[PBEsol] Na2AgAuSe2 in P-6m2: volume = 22.4 Å³/atom
[HSE06] ordered ZnS0.5Te0.5 in R3m, sheared by +5.4% between the [0001] and [1-100] axes: calculated smallest direct gap = 1.226 eV, energy relative to the unstrained cell = 5.504 meV/atom, shear stress = 1.356 GPa
[DD-RSH-CAM] Sc4N2O3 in C2/m: calculated band gap = 3.85 eV
[PET-MAD-S 1.6+D3(BJ) (machine-learned potential)] CdSiCl6 in R-3: volume = 21.6 Å³/atom
[PBEsol] LiNbO3-type MgTiO3 in R3c: energy of formation = -3.06 eV/atom; vs experiment: MgTiO3 (R-3): formation enthalpy -1571.1 kJ/mol (298 K)
[MACE-MPA-0 (machine-learned potential)] InGa3Sb3As in Pmm2, uniaxial [100] strain of +0.75% (remark: without LO-TO splitting): top optical phonon = 217 cm-1
[HSE06] RhCuTe4 in P2/m, under an applied pressure of 8 GPa: volume = 22.0 Å³/atom
[PET-OMat-S (machine-learned potential)] wurtzite BeS, under an applied pressure of 8 GPa: volume = 13.5 Å³/atom
[B3LYP] Zn3SSe2 in I-4m2, +2.4% equibiaxial strain in (001), other strain components zero: calculated smallest direct gap = 2.653 eV
[r²SCAN] Cs2RbAsF6 in Fm-3m, uniaxial [110] strain of +1.6%: volume = 21.1 Å³/atom
[r²SCAN+D3(BJ)] LiI in P-3m1, uniaxial [1-100] strain of -0.5%: energy relative to the unstrained cell = 0.030 meV/atom, uniaxial stress, positive in tension = -0.058 GPa
[HSE06] CaVZnF6 in P312 (remark: without LO-TO splitting): top optical phonon = 443 cm-1
[r²SCANh] 2H-CuAlO2, -3.6% equibiaxial strain in (11-20), other strain components zero: calculated band gap = 3.41 eV
[PET-MAD-S 1.6+D3(BJ) (machine-learned potential)] Bi4As2Se3 in P-3m1 (remark: without LO-TO splitting): top optical phonon = 176 cm-1
[PET-OMAD-S (machine-learned potential)] Ta2Ti5 in I4/mmm: lowest optical phonon at the zone centre (negative if imaginary) = 62.21 cm⁻¹
[SevenNet-l3i5 (machine-learned potential)] Pb5S3Se2 in R-3m, -4.5% uniaxial strain along [0001], other dimensions held: energy relative to the unstrained cell = 12.82 meV/atom, uniaxial stress, positive in tension = -3.279 GPa